First-principles data

| crystal | space group | case | method | remark | result |
|---|---|---|---|---|---|
| TaMo5(10-10) slab | P-3m1 | film thickness 7.7 Å | r2SCAN meta-GGA | - | avg. NN distance rNN 2.579 Å; film thickness t from the outermost nuclear positions 6.159 Å; shortest interatomic distance 2.513 Å |
| Al2Ge2O7 | P2_1/m | neutral aluminum-on-germanium antisite (site 1 of 2), supercell size: 44 atoms | r2SCAN meta-GGA | - | average outward displacement of the defect's nearest neighbors -0.017 Å; largest displacement of a host atom 0.162 Å |
| austenite (iron) | - | substitutional germanium dopant, 1 out of 27 | AM05 | - | near-Fermi-level density of states (DOS, window half-width ≈ 0.4 eV) 1.257 states/eV per atom; electron spin polarization in an energy window around EF -43.60 %; largest atomic spin magnetic moment 2.595 μB |
| In3Ga3P5As | Pm | tin replacing gallium (site 1 of 3), 1 out of 6 | r²SCAN+SOC | doubtful | computed largest gap near EF 0.436 eV |
| Rb2CdZn2S4(010) slab | C2/m | film thickness 3.9 Å | DFT-LDA | doubtful: it includes the strain energy of another functional's geometry | γ_surf 0.50 J/m^2 |
| Ba5Ag | P4/mmm | Mg substituting for Ag, 1 in 4 | HSE06 hybrid DFT | - | energy of substitution 0.38 eV |
| KAg2SbSe4 | I-42m | neutral vacant silver site, vs. pure elements, 32 atoms/cell | r2SCAN meta-GGA | - | formation energy E_f 0.44 eV |
| AuCuSn2 | P-1 | palladium replacing gold (site 1 of 2), 1 out of 6 | PET-OMAD-S (machine-learned potential) | - | energy of substitution -0.69 eV |